formula  case  theory  remark  minimum Mo(molecule)–H(inhibitor) distance [Å]  Δz of the precursor's Mo from the undisturbed layer's top heavy atom, positive above it [Å]  total Bader charge of the adsorbed molecule [e]
non-crystalline Al2O3 with 7.2 surface OH groups per square nanometer  MoOF4 adsorbed on a full inhibitor layer of aniline (bound by aniline + OH* → C6H6N* + H2O; 4.5 per nm²), surface cell area 1.11 nm²  r²SCAN+rVV10  one patch of a glass that a learned potential made; the slab has a lower form  2.90  2.2  -0.27